DFT results

At the HSE06 on r²SCAN geometries level, an In atom (with a share of the trapped electrons; neighbours O at 2.13, 2.20, 2.29 and 2.33 Å; nearest metal Zn at 2.66 Å; 1.62 Å from the defect) at an O vacancy (charge 0; the missing O was bonded to 1 In, 2 Ga and 1 Zn; nearest metals In at 1.6 Å, Zn at 2.0 Å, Ga at 2.3 Å, Ga at 2.5 Å and Ga at 2.8 Å) in amorphous InGaZnO4 (remark: such values missed their lab check, which had only other elements; a learned potential made the glass) shows a ¹¹⁵In quadrupolar coupling constant C_Q of -158 MHz and a quadrupolar asymmetry of 0.49.
At the LAK on r²SCAN geometries level, an In atom (with a share of the trapped electrons; neighbours O at 2.12, 2.20, 2.27, 2.31 and 2.48 Å; nearest metal In at 2.91 Å; 4.33 Å from the defect) at interstitial H (charge -1; as a hydroxyl; nearest metals Zn at 2.1 Å, Zn at 2.3 Å, Ga at 2.3 Å, In at 2.7 Å and In at 3.0 Å) in amorphous In-Ga-Zn oxide (In:Ga:Zn = 2:1:1) (remark: such values missed their lab check, which had only other elements; a learned potential made the glass; it may ionize in a larger cell; metals trap two of the electrons, and in HSE06 such forms are almost never as stable as charge +1) shows a ¹¹⁵In quadrupolar coupling constant C_Q of -211 MHz and a quadrupolar asymmetry of 0.27.